Calculated properties

Si(111):H with one H on every atop site, band of the Si-H stretch of SiH bonded to three Si (the lower in wavenumber of 2 such; 2 modes per cell) at the reacting site after the step Si-H* + Hf(NEtMe)4 → Si-Hf(NEtMe)3* + HNEtMe, cell area 1.2 nm² by r²SCAN+rVV10 (remark: the product may have lower forms) → average interatomic distance in the bonds that stretch 1.500 angstrom, interatomic force constant along the bond axis, from the Cartesian Hessian 15.4 eV/Å²
amorphous SiO₂ surface model (OH coverage = 4.1 nm⁻²), band of the O-H stretch of OH bonded to Si (2 modes per cell) at the reacting site before the step O-H* + SiMe3Cl → O-SiMe3* + HCl, cell area 1.5 nm² by GGA-PBEsol (remark: one small patch, and a learned potential made the glass) → average interatomic distance in the bonds that stretch 0.970 angstrom